{"formula": "regular Si–Si pair bond in the near-interface region of SiO2 on Si(001)", "case": "0.2 Å into the amorphous SiO2 from interface 2, total charge 0, reaction: Si-Si + HCl → Si-Cl + H-Si", "xc": "DFT-HSE06", "remark": "one path at one site in one model; an end point may not be fully relaxed; more than one step, with one saddle converged; not checked against measurements", "transition-state energy relative to the isolated neutral site and gas-phase HCl [eV]": 3.12}
{"formula": "regular C-C bond near the interface of SiO2 with the (0001) and (000-1) faces of 4H-SiC (model 4)", "case": "1.1 Å into the 4H-SiC from interface 1, the Si face, (0001), of 4H-SiC against SiO2, total charge 0, reaction: C-C + HCl → C-Cl + H-C", "xc": "HISS", "remark": "one path at one site in one model; more than one step, with one saddle converged; not checked against measurements", "transition-state energy relative to the isolated neutral site and gas-phase HCl [eV]": 5.57}